Simulation summary

monoclinic KSiH3 in P2_1/m was studied in LDA, where its bulk modulus equals 18 GPa.
Within PBEsol, rhombohedral rubidium scandium telluride (RbScTe2) in R-3m is found to have a bulk modulus of 33 GPa.
Within PBEsol, Hf4PdZn in Cmmm is found to have a bulk modulus of 133 GPa.
Within PBEsol, tetragonal zirconium platinum gallium arsenide (Zr2Pt2GaAs) in I-42d is found to have a bulk modulus of 152 GPa.
Within PBEsol, Al2SSe2 in I41md is found to have a bulk modulus of 28 GPa.
Within PBEsol, tetragonal Mg-La-Y compound MgLa3Y2 in P4/mmm is found to have a bulk modulus of 34 GPa.
hexagonal sodium tin arsenide (NaSnAs) in P6_3mc was studied in rev-vdW-DF2, where its bulk modulus equals 28 GPa.
Within PBEsol, rhombohedral VNb3C2N2 in R-3m is found to have a bulk modulus of 323 GPa.
Within PBEsol, trigonal Sr3Se2Te in P-3m1 is found to have a bulk modulus of 42 GPa.
HfZrO4 in Cmmm was studied in PBEsol, where its bulk modulus equals 220 GPa.
cubic V-Mo compound VMo in Fd-3m was studied in HSE06, where its bulk modulus equals 250 GPa.
Within PET-MAD-S 1.6 (machine-learned potential), trigonal Zn2HgSSe2 in P3m1 is found to have a bulk modulus of 58 GPa.